LaSb3Te6 (P21/m), Zr_La, at the chemical potential limit most favorable to the defect by r2SCAN+rVV10 with HSE06 band edges -> formation energy E_f of the defect with charge +2 for a Fermi level at the top of the valence band 0.43 eV, formation energy E_f of the defect with charge +1 for a Fermi level at the top of the valence band 0.26 eV, formation energy E_f of the defect with charge 0 for a Fermi level at the top of the valence band 1.09 eV
TiV3O8 (0 1 0) surface (Cm), TiV3O8-terminated, with TiV3O8 beneath by r2SCAN -> outward relaxation of surface Ti atoms relative to the slab center -0.03 Å